Calculated properties

B6 Co20 Os2 Zn1 (Fm-3m) by revTPSS → ΔE_f -0.17 eV/atom
Ag1 Bi2 Se5 Sn1 Tl1 (R3m) by r²SCAN+rVV10 → ΔE_f -0.42 eV/atom
InGaGeAs2 (Imm2) by r²SCAN+rVV10 → ΔE_f -0.26 eV/atom
Ge2 Mo2 Nb1 (P4/mbm) by DFT (r2SCAN) → ΔE_f -0.08 eV/atom
NiSnO3 (R3c) by r²SCAN+U → ΔE_f -1.65 eV/atom
I2 Se1 Y2 (P-3m1) by r²SCAN+rVV10 → ΔE_f -1.75 eV/atom
Hg6 Na1 Zn1 (I-42m) by r²SCAN+rVV10 → ΔE_f 0.00 eV/atom
Co4 In11 Ti1 (P2/m) by DFT (r2SCAN) → ΔE_f 0.00 eV/atom
SrGa4ThN6 (Cm) by DFT-PBEsol → ΔE_f -0.76 eV/atom
Cr4 Ga1 Li1 O8 (F-43m) by r²SCAN+U → ΔE_f -2.38 eV/atom
In4 S3 Se2 (C2/m) by r²SCAN+rVV10 → ΔE_f -0.66 eV/atom
Co2 Sn1 Te1 Ti2 (P-4m2) by r²SCAN+rVV10 → ΔE_f -0.56 eV/atom
3R-tantalum disulfide (R3m) by optB86b-vdW → ΔE_f -1.13 eV/atom [lab value: TaS2 (hexagonal): formation enthalpy = -354 kJ/mol (298 K)]
C2 O1 Sc3 (P-3m1) by DFT (r2SCAN) → ΔE_f -1.47 eV/atom
Mg2GeTe4 (I-42m) by DFT (r2SCAN) → ΔE_f -0.59 eV/atom
Ca4 Cr1 O12 Ti1 V2 (P-1) by r²SCAN+U → ΔE_f -3.03 eV/atom
C1 Co1 Y1 (P4/mmm) by DFT (r2SCAN) → ΔE_f -0.30 eV/atom
Ag2 As1 Li1 S3 Te1 (Pmn2_1) by DFT (r2SCAN) → ΔE_f -0.33 eV/atom
Pt2Cu4Zn (C2/m) by DFT (r2SCAN) → ΔE_f -0.22 eV/atom
GeSi2As (P-3m1) by r²SCAN+D4 → ΔE_f -0.02 eV/atom
Co1 Cs1 Ni2 O6 (Cmcm) by r²SCAN+U → ΔE_f -1.16 eV/atom
monoclinic lanthanum dititanate by SCAN → ΔE_f -3.69 eV/atom
In3 N5 Sn1 Zn1 (P2_1) by r²SCAN+rVV10 → ΔE_f -0.14 eV/atom
K3GaAl8 (I-4m2) by DFT (r2SCAN) → ΔE_f -0.05 eV/atom